| crystal | symmetry | functional | volume [Å³/atom] |
|---|---|---|---|
| SnGe₃TeSe₃ | Pm | LDA | 24 |